Computed values

PBEsol ΔSCF on r2SCAN geometries run on beta-Si3N4, C–H defect pair (C_Si–H_i), charge -1, atom: N with 1 C at 1.54 Å and 2 Si at 1.75 to 1.76 Å, 1.5 Å from the defect (remark: such values missed their lab check) finished: core-level N 1s binding-energy shift (relative to the same site in the perfect crystal) = -0.17 eV, core-level N 1s binding-energy shift (relative to the mean over N's sites in the perfect crystal) = -0.08 eV
PBEsol ΔSCF on r2SCAN+rVV10 geometries run on clean CoSi2(111) surface with Si–Co–Si trilayer termination, N atom (bonded to O and Co, and to Si and Co of the surface) of intact adsorbed Co(CO)3(NO), coverage = 0.91/nm2 (remark: not checked against measurements; at best metastable, as a reacted form is lower) finished: core-level N 1s binding-energy shift (relative to N bonded to O and Co in gaseous Co(CO)3(NO), after adding the adsorbate-free surface's work function) = -4.51 eV
HSE06 ΔSCF on r2SCAN geometries run on Si, Bi–N defect pair (Bi_Si–N_i), charge +2, atom: N with 3 Si at 1.71 to 1.78 Å, part of the defect (remark: such values missed their lab check; one k-point can split like atoms by about 0.3 eV) finished: core-level N 1s binding-energy shift (relative to N on Si's site at charge -1) = 0.98 eV
r2SCAN ΔSCF on r2SCAN+rVV10 geometries run on α-Al2O3 (0001) (hydroxylated, bridging OH: 15.3 nm⁻²), N atom (in a molecule with no bond to the surface; bonded to 2 H and C; accepting an H bond from O) of intact adsorbed aniline, coverage = 0.73/nm2 (remark: not checked against measurements) finished: core-level N 1s binding-energy shift (relative to N bonded to 2 H and C in gaseous aniline) = -0.51 eV, initial-state part of the N 1s shift (relative to N bonded to 2 H and C in gaseous aniline) = 0.34 eV, final-state (screening) part of the N 1s shift (relative to N bonded to 2 H and C in gaseous aniline) = -0.85 eV
PBEsol ΔSCF on r2SCAN+rVV10 geometries run on W(110) (clean surface), N atom (bonded to 2 C, and to 2 W of the surface) of intact adsorbed imidazole, coverage = 0.88/nm2 (remark: not checked against measurements) finished: core-level N 1s binding-energy shift (relative to N bonded to 2 C in gaseous imidazole, after adding the adsorbate-free surface's work function) = -0.70 eV
HSE06 ΔSCF on r2SCAN+rVV10 geometries run on amorphous SiO2 with 4.1 OH groups/nm², N atom (in C4H12NSi; bonded to 2 C and Si; accepting an H bond from O) of the adsorbed product of the step O-H* + SiH2(NEt2)2 → O-SiH2(NEt2)* + HNEt2, coverage = 0.69/nm2 (remark: not checked against measurements; one small patch, and a learned potential made the glass; the surface is metastable, as it has a lower form; the product may have lower forms) finished: core-level N 1s binding-energy shift (relative to N bonded to 2 C and Si in gaseous SiH2(NEt2)2) = 0.86 eV
HSE06 ΔSCF on r2SCAN geometries run on AlN, Ga–O defect pair (Ga_Al–O_N), charge +1, atom: N with 3 Al at 1.89 to 1.90 Å and 1 Ga at 1.90 Å, 1.9 Å from the defect (remark: such values missed their lab check) finished: core-level N 1s binding-energy shift (relative to the perfect crystal) = 0.74 eV
r2SCAN ΔSCF on r2SCAN+rVV10 geometries run on monoclinic HfO2(-111) hydroxylated to 2.3 bridged and 2.3 terminal OH groups/nm², N atom (bonded to 2 C and Hf; accepting an H bond from O; one of 2 alike) of intact adsorbed HfCp(NMe2)3, coverage = 0.76/nm2 (remark: not checked against measurements) finished: core-level N 1s binding-energy shift (relative to N bonded to 2 C and Hf in gaseous HfCp(NMe2)3) = 0.15 eV, initial-state part of the N 1s shift (relative to N bonded to 2 C and Hf in gaseous HfCp(NMe2)3) = 1.12 eV, final-state (screening) part of the N 1s shift (relative to N bonded to 2 C and Hf in gaseous HfCp(NMe2)3) = -0.97 eV
r2SCAN ΔSCF on r2SCAN+rVV10 geometries run on Ir(111) (clean surface), N atom (bonded to 2 C and Hf, and to Ir of the surface; one of 2 alike) of intact adsorbed Hf(NMe2)4, coverage = 0.98/nm2 (remark: not checked against measurements) finished: core-level N 1s binding-energy shift (relative to N bonded to 2 C and Hf in gaseous Hf(NMe2)4, after adding the adsorbate-free surface's work function) = 0.56 eV, initial-state part of the N 1s shift (relative to N bonded to 2 C and Hf in gaseous Hf(NMe2)4, after adding the adsorbate-free surface's work function) = 3.03 eV, final-state (screening) part of the N 1s shift (relative to N bonded to 2 C and Hf in gaseous Hf(NMe2)4, after adding the adsorbate-free surface's work function) = -2.47 eV
HSE06 ΔSCF on r2SCAN geometries run on c-BN, B self-interstitial (B_i), charge +3, atom: N with 5 B at 1.52 to 1.72 Å, 1.5 Å from the defect (remark: such values missed their lab check) finished: core-level N 1s binding-energy shift (relative to the perfect crystal) = 3.24 eV
HSE06 ΔSCF run on structural model 2 of the SiO2 film on Si3N4, N atom (bonded to 3 Si at 1.71 to 1.78 Å; 1.8 Å from the defect's centre; 0.6 Å into the amorphous Si3N4 from the interface) at a Si dangling bond (backed by three N) (charge 0; spin moment 1 μB; 2.3 Å into the amorphous Si3N4 from the interface) in a stack (remark: atoms' shifts narrowly missed their lab check; one small model of the interface; the mean of any spin-split line) finished: core-level N 1s binding-energy shift (relative to the same atom without the defect) = -0.09 eV
HSE06 ΔSCF on r2SCAN+rVV10 geometries run on bare a-InGaZnO4, N atom (bonded to 2 C and In, and to Zn of the surface) of intact adsorbed In(NMe2)3, coverage = 0.86/nm2 (remark: not checked against measurements; one small patch, and a learned potential made the glass) finished: core-level N 1s binding-energy shift (relative to N bonded to 2 C and In in gaseous In(NMe2)3) = 1.25 eV
PBEsol ΔSCF on r2SCAN+rVV10 geometries run on GaN(0001) surface with three F atoms per four surface Ga atoms, surface N atom (bonded to 4 Ga; 2.6 Å below the surface's top heavy atom; one of 5 alike) (remark: its lab check passed, but had no case like this; the slab has an unscreened polarization field; the slab's own field lowers the top's lines by roughly 0.2 eV against the substrate's) finished: core-level N 1s binding-energy shift (relative to the substrate's own line) = -0.33 eV
r2SCAN ΔSCF run on ZnO, N–Li defect pair (N_O–Li_i), charge 0, atom: N with 1 Li at 1.93 Å and 4 Zn at 1.94 to 1.96 Å, part of the defect (remark: such values missed their lab check) finished: core-level N 1s binding-energy shift (relative to N on O's site at charge -1) = 0.77 eV, initial-state part of the N 1s shift (relative to N on O's site at charge -1) = 0.68 eV, final-state (screening) part of the N 1s shift (relative to N on O's site at charge -1) = 0.09 eV
RPBE ΔSCF on r2SCAN+rVV10 geometries run on half-monolayer (2×1) phase of O in triply coordinated sites on Mo(110), N atom (in C2H6N; bonded to 2 C, and to 2 Mo of the surface) of the adsorbed product of the step Ti(NMe2)4 → Ti(NMe2)3* + NMe2*, coverage = 0.89/nm2 (remark: not checked against measurements; the product may have lower forms) finished: core-level N 1s binding-energy shift (relative to N bonded to 2 C and Ti in gaseous Ti(NMe2)4, after adding the adsorbate-free surface's work function) = 0.44 eV
RPBE ΔSCF on r2SCAN+rVV10 geometries run on Ru(0001) (clean surface), N atom (in C4H10NSi; bonded to 2 C and Si, and to Ru of the surface) of reacted SiH3(NEt2) (split into C4H10NSi (on Ru) and 3 × H (on Ru)), coverage = 0.99/nm2 (remark: not checked against measurements; other products may be lower) finished: core-level N 1s binding-energy shift (relative to N bonded to 2 C and Si in gaseous SiH3(NEt2), after adding the adsorbate-free surface's work function) = -0.49 eV
PBEsol ΔSCF on HSE06 geometries run on Si3N4 on Si(001), N atom (bonded to 4 Si at 1.78 to 1.98 Å; 3.0 Å from the defect's centre; 1.8 Å into the amorphous Si3N4 from the interface) at an N vacancy (charge 0; spin moment 1 μB; 3.3 Å into the amorphous Si3N4 from the interface) in a stack (remark: atoms' shifts narrowly missed their lab check; one small model of the interface; the mean of any spin-split line) finished: core-level N 1s binding-energy shift (relative to the mean line inside the amorphous Si3N4 without the defect) = 1.10 eV